Simulation summary

compound	symmetry	system	method	remark	result
CuAu-type InGaAs₂	-	arsenic self-interstitial (Asᵢ), ordered alloy, lowest-energy configuration for each charge state	DD-r2SCAN	not checked against measurements	lowest principal value of the elastic dipole tensor for q = +1, EF = E_VBM (positive = expansive) 6.5 eV; intermediate principal value of the elastic dipole tensor (positive = expansive) for charge state +1, Fermi level at the VBM 11.1 eV; most positive principal value of the elastic dipole tensor for charge state +1, Fermi level pinned at the VBM (positive for an expansive defect) 21.1 eV
hydroxylated m-ZrO₂(-111), bridging OH coverage 4.5 nm⁻²	-	reaction O-H* + MoO2Cl2 → O-MoO2Cl* + HCl at a full inhibitor layer of acetylacetone (enol) (bound by Hacac + OH* → C5H7O2* + H2O; 3.0 per nm²), less one molecule per cell,, surface cell area 1.33 nm², p = 10 Pa	transition-state theory on r2SCAN+rVV10	not checked against measurements; from a constrained structure, not a true saddle; the reference layer relaxed to a lower form; with estimated vibrations	log10 of the net turnover frequency in s⁻¹ at 250 °C, neglecting competing reactions 4.2; log10 of the net turnover frequency in s⁻¹ at 400 °C, neglecting competing reactions 4.2; log10 of the net turnover frequency in s⁻¹ at 550 °C, neglecting competing reactions 4.1
gas-phase reaction Se(iBu)2 → SeH(iBu) + Me2C=CH2	-	-	ωB97M-V//PBE0-D3(BJ)	not checked against measurements	enthalpy change of the reaction at 298 K 74.5 kJ/mol; ΔG (298 K, 1 bar) 18 kJ/mol; ΔG (500 K, 1 bar) -23 kJ/mol; ΔG (700 K, 1 bar) -64 kJ/mol
rhodium metal	Fm-3m	free-standing (111) slab, 1.1 nm thick,, 5 layers of atoms, upper face decorated with ordered chlorine adatoms at an areal density of 8 nm⁻²	PBEsol on rescaled r2SCAN geometries	not checked against measurements; the adsorbed atoms are so close that they probably repel and overlap	E_ads per Cl atom (vs. ½ Cl₂, negative = exothermic, ZPE excluded) -1.40 eV
isolated system of one neutral vanadium atom and one neutral osmium atom	-	lowest potential curve found, separated-atom asymptote set to zero	scalar-relativistic PBE0	not checked against measurements	E_int at R = 0.7 Å 674.3 eV; E_int at R = 0.8 Å 378.6 eV; E_int at R = 0.9 Å 217.0 eV
Ru(0001) with one hcp-bound O atom per four top-layer Ru atoms (2×2 periodicity)	-	O atom (bonded to H and C; donating 2 H bonds to O) of intact adsorbed acetylacetone (enol), adsorption density 0.99 nm⁻²	r2SCAN ΔSCF on r2SCAN+rVV10 geometries	not checked against measurements	core-level O 1s binding-energy shift (relative to O bonded to H and C in gaseous Hacac, after adding the adsorbate-free surface's work function) -0.31 eV; initial-state part of the O 1s shift (relative to O bonded to H and C in gaseous Hacac, after adding the adsorbate-free surface's work function) 1.81 eV; final-state (screening) part of the O 1s shift (relative to O bonded to H and C in gaseous Hacac, after adding the adsorbate-free surface's work function) -2.12 eV
fluorinated ZnO(10-10) in the wurtzite structure, 11.9×10¹⁴ F/cm²	-	ligand transfer F* + SOCl2 → Cl* + SOFCl, which hands Cl to a top Zn atom (originally bonded to 4 F and 1 O), surface area of 1.34 nm² per cell	rev-vdW-DF2//r2SCAN+rVV10	not checked against measurements; the product has a lower form; the surface is metastable, as it has a lower form	net reaction energy including product desorption, relative to the separated reactants 0.49 eV; E_des(product) 0.49 eV
SiH2(NEt2)2 adsorbed on chlorinated monoclinic HfO2(-111), with 2.3 terminal Cl and 6.9 bridging Cl per nm²	-	coverage 0.57 per nm², intact	r2SCAN+rVV10	-	shortest adsorbate-surface H(ads)···Hf(surf) contact (non-bonded) 3.48 angstrom
a Si vacancy near the interface of SiO2 on 4H-SiC(11-20)	-	2.2 Å into the 4H-SiC from interface 2, at a site bonded to 4 C	hybrid DFT (HSE06)	one site in one model; the defect moves or rebonds away from this site	net magnetic moment (spin only) in charge state -1 1 Bohr magnetons; closest C–C distance across the vacancy at charge -1 1.57 angstrom; maximum Hirshfeld spin moment on a single atom (C), charge state -1 0.48 Bohr magnetons
reaction NH* + O* → OH* + N* on W(110)	-	-	harmonic transition-state theory on optB88-vdW//rev-vdW-DF2	the same calculation in rev-vdW-DF2 missed its lab check on barriers	log₁₀(k1/s⁻¹), forward step, per site with θ = 1 for each adsorbed reactant, T = 200 °C -3.9; log₁₀(k1/s⁻¹), forward step, per site with θ = 1 for each adsorbed reactant, T = 300 °C -0.9; log₁₀(k1/s⁻¹), forward step, per site with θ = 1 for each adsorbed reactant, T = 400 °C 1.2; log10 of the reverse rate constant in s⁻¹ at 300 °C, per site at unit coverages 8.1
rutile (titania)	-	interstitial hydrogen complexed with interstitial hydrogen (Hᵢ–Hᵢ), charge 0, spin 1, about C1 symmetry, nucleus: Ti with 6 O at 1.99 to 2.04 Å, 5.46 Å from the atom with the most spin	DD-PBE0 on HSE06 geometries	not checked against measurements	⁴⁷Ti quadrupolar coupling constant 21.1 MHz
divanadium nitride	P-31m	Hᵢ migration	RPBE on rescaled r2SCAN geometries	not checked against measurements; reaching this path from the most stable site may cost more	3D migration energy barrier Em without zero-point correction 1.22 eV; activation energy for three-dimensional migration including r2SCAN zero-point energy 1.27 eV
non-crystalline InGaZnO₄ formed by cooling at 270 kelvin per picosecond	-	O atom (bonded to 1 In, 1 Ga and 2 Zn; 2.97 Å from the defect) at an O vacancy holding two H (charge 0; as two H on metals; the missing O was bonded to 1 In, 1 Ga and 2 Zn; nearest metals Ga at 1.9 Å, Zn at 2.1 Å, Zn at 3.1 Å, In at 3.3 Å and In at 3.4 Å)	DFT (r2SCAN)	such values missed their lab check; a learned potential made the glass; includes a lasting rearrangement of the glass; the sign means little, as η is near 1	C_Q(¹⁷O) 3.71 MHz; electric field gradient asymmetry parameter 0.98
[VOF₂(OH)(H₂O)₂](aq) + HF(aq) = [VOF₃(H₂O)₂](aq) + H₂O	-	-	r2SCAN-D4/SMD//B3LYP-D4 with 12 explicit outer waters	not checked against measurements, and ωB97M-V/SMD's mean absolute error on binding constants is 1.8 log units; a species may have a lower form	decimal logarithm of the equilibrium constant K at 25 °C 1.0
Si	Fd-3m	cleavage through a sheet of interstitial Li in the (111) plane, 1.95 Li per nm² or 1 per 4 primitive cells of the plane, neutral cell, cut between atomic planes 2.36 Å apart	DFT (r2SCAN)	-	unrelaxed E_sep (opening δ = 2.2 Å) 2.625 J/m^2; unrelaxed W_sep at large separation 2.857 J/m^2
MgF₂(s)	P42/mnm	etch reaction MgF2(s) + 2 HCl(g) → MgCl2(g) + 2 HF(g)	ωB97M-V//r2SCAN+rVV10	only r2SCAN+rVV10 has a lab check's verdict	overall reaction energy per atom removed 3.76 eV